First-principles data

The reaction O-H* + SiMe(OMe)3 + H2O → O-SiMe(OMe)2* + MeOH + H2O (first ligand exchange) on α-cristobalite SiO2(101) with 4.9 single silanols per nm² (1.63 nm² cell) was studied in HSE06-D3(BJ)//r²SCAN+rVV10 with a CCSD(T) cluster correction (remark: not checked against measurements), where its pre-reaction co-adsorption energy of both molecules, negative if bound equals -1.82 eV, its E_rxn (non-interacting reactants to non-interacting products) equals -0.65 eV, its reaction energy from isolated reactants to adsorbed products (before desorption) equals -1.77 eV and its combined desorption energy of both gaseous products equals 1.13 eV.